| Compound | Symmetry | Case | Method | Remark | Result |
|---|---|---|---|---|---|
| InAlBP3 | Pmn21 | (110) surface, 10.5 Å film | PET-OMat-S (machine-learned potential) | - | surface energy γ 0.88 J m-2 |
| NbCu2Zn3 | P4/mmm, #123 | (110)-oriented surface, 6.0 Å film | DFT (r2SCAN) | - | average nearest-neighbor distance 2.531 Å; distance between the top and bottom atomic planes of the slab 4.398 Å; shortest interatomic distance 2.470 Å |
| MnBi2S4 | P-1, #2 | aluminum atom occupying a manganese lattice site (site 2 of 2), 1 in 4 | DFT (r2SCAN) | not the ground state; doubtful: the moment doesn't fit the electron count, so bands are partly filled on this k-mesh | theoretical largest Eg near the Fermi energy 1.027 eV; theoretical energy gap between occupied and unoccupied states 0.000 eV |
| ordered LuSe0.75S0.25 | Pm-3m, #221 | - | DFT (r2SCAN) | - | density 9.419 g/cc; average nearest-neighbor distance 2.774 Å; length of lattice vector a 5.548 Å; average distance from S to its 6 nearest neighbors 2.774 Å; average distance from Se to its 6 nearest neighbors 2.774 Å |
| magnesium tin nitride (MgSnN2) | - | film, in (100) orientation,, about 9 Å thick ({10-10} on the underlying hexagonal axes) | DFT-PBEsol | - | valence band maximum below the vacuum level 4.81 eV |
| Ga6P3As2Sb | Cm | Ge substituting for As (site 2 of 2), 1 in 6 | DFT (r2SCAN) | - | energy of substitution 1.22 eV |
| HfSn2SiO8 | I-4m2, #119 | neutral tin vacancy defect (8-fold site), 48-atom cell, from the pure elements | vdW-DF-cx | doubtful: it includes the strain energy of another functional's geometry | energy of formation 12.52 eV |
| orthorhombic silicon diarsenide | - | isolated sheet, 1 layer | HISS | - | theoretical band gap 2.38 eV |
| hexagonal magnesium diboride | - | zinc atom occupying a magnesium lattice site, 1 in 24 | SevenNet-l3i5 (machine-learned potential) | - | energy of substitution 0.98 eV |
| MnFe2Al3 | P4/mmm, #123 | (101)-oriented surface, 5.4 Å film | N12 | doubtful: it includes the strain energy of another functional's geometry | surface energy γ 2.75 J m-2 |
| Pt5Al | P4/mmm, #123 | (110)-oriented surface, 9.8 Å film | LDA+SOC | - | work function Φ 5.60 eV |
| NaLi2LaP2 | P-3m1, #164 | - | r2SCAN+SOC | - | ΔEf -1.09 eV per atom |
| Mn3Fe3Co2Ni4 | P4mm | - | DFT-PBEsol | - | DOS within ~0.4 eV of EF 1.205 states/eV per atom; spin polarisation near the Fermi level 13.71 %; largest local magnetic moment (spin contribution) 2.503 μ_B |
| LuTi2Ir2 | Fmmm, #69 | - | PBEsol+DMFT | - | largest long-lived d-shell local moment in the paramagnetic state 0.113 μ_B; max. instantaneous d moment 1.581 μ_B; quasiparticle mass renormalisation 1.085 |
| Ca2ScCu9 | C2/m, #12 | (100)-oriented surface, 12.2 Å film | DFT-PBEsol | - | surface energy γ 1.16 J m-2 |
| Ag11CuSn3Sb | Pmm2 | neutral Ag interstitial, 32-atom cell | BEEF-vdW | - | DOS within ~0.4 eV of EF 0.255 states/eV per atom |
| Ti2MoRu | P4/mmm, #123 | neutral titanium vacancy defect, 32-atom cell | DFT (r2SCAN) | - | DOS within ~0.4 eV of EF 0.760 states/eV per atom |
| Fe3Co | P4/nmm, #129 | (100)-oriented surface, 5.6 Å film | DFT (r2SCAN) | - | surface energy γ 2.75 J m-2 |
| SrPt6Ga4 | P-6m2, #187 | mercury atom occupying a gallium lattice site (9-fold site), 1 in 12 | hybrid DFT (HSE06) | doubtful: it includes the strain energy of another functional's geometry | energy of substitution 2.67 eV |
| La2MoO6 | P2_1/c, #14 | vanadium atom occupying a molybdenum lattice site, 1 in 4 | DFT (r2SCAN) | - | energy of substitution 0.78 eV |
| Mn5Ge | Cmmm, #65 | - | DFT-PBEsol | doubtful | softest optical mode frequency at q = 0 (negative if unstable) 183.4 cm⁻¹ |
| CaMgScIn | F-43m, #216 | cadmium atom occupying a magnesium lattice site, 1 in 8 | hybrid DFT (HSE06) | - | energy of substitution -0.48 eV |
| HfCrRuAl | F-43m | (110) surface, 6.6 Å film | DFT (r2SCAN) | - | largest local magnetic moment (spin contribution) 3.584 μ_B |
| CaPd4Al6 | P-6m2 | Pt substituting for Pd (9-fold site), 1 in 12 | BLYP | - | DOS within ~0.4 eV of EF 0.350 states/eV per atom |